First-principles data

When the (010) facet of VAsO4 in No. 60 is calculated with r2SCAN+rVV10 (remark: a learned potential puts a cut that couldn't be used 0.06 J/m² lower; the crystal distorts in a learned potential), the semi-local DFT electron affinity (EA) is 5.77 eV and the ionization potential (semilocal DFT) is 8.60 eV. We ran r2SCAN+rVV10 on the (100) facet of Ga4CaBaO8 in No. 44 (remark: from the mean of two faces 1.3 eV apart) and found that its semi-local DFT electron affinity (EA) is 2.60 eV and its ionization potential (semilocal DFT) is 6.40 eV. When the (001) surface of AgIn2AsSe2 in I-4m2 is calculated with r2SCAN+rVV10, the semi-local DFT electron affinity (EA) is 5.04 eV and the ionization potential (semilocal DFT) is 5.17 eV. When the (010) surface of MgTeO4 in P2/c is calculated with r2SCAN+rVV10 (remark: about 0.4 eV more on a face of like energy), the semi-local DFT electron affinity (EA) is 4.84 eV and the ionization potential (semilocal DFT) is 7.62 eV. When the (101) surface of GaAl2N3 in Cm is calculated with r2SCAN+rVV10, the semi-local DFT electron affinity (EA) is 2.28 eV and the ionization potential (semilocal DFT) is 6.16 eV. When the (010) facet of Ta3O6N in No. 8 is calculated with r2SCAN+rVV10, the semi-local DFT electron affinity (EA) is 4.53 eV and the ionization potential (semilocal DFT) is 7.04 eV. When the (11-1) facet of RuDySr2O6 in No. 12 is calculated with r2SCAN+rVV10 (remark: from the mean of two faces 1.0 eV apart; about 1.5 eV more on a face of like energy; 4f levels left out), the semi-local DFT electron affinity (EA) is 3.18 eV and the ionization potential (semilocal DFT) is 4.25 eV. When the (110) facet of BeZnGe2N4 in No. 82 is calculated with r2SCAN+rVV10 (remark: from the mean of two faces 0.6 eV apart), the semi-local DFT electron affinity (EA) is 3.48 eV and the ionization potential (semilocal DFT) is 6.34 eV.